tetragonal CoLiMnO4 [No. 91] / r²SCAN+U / atomic volume: 9 Å³ per atom
rhombohedral Cu2O12S3 [No. 148] / DFT-r2SCAN / density ρ: 3.34 g/cm³ / energy relative to competing phases: 38 meV/atom / cohesive energy: 4.09 eV/atom